DFT results

formula  functional  shortest interfacial N–Al bond, adsorbate N to surface Al [Å]  C–N bond length in the adsorbate [Å]
adsorbed HN(CH3)2 on Al-terminated Ni2Al3(10-11)  rev-vdW-DF2  2.11  1.48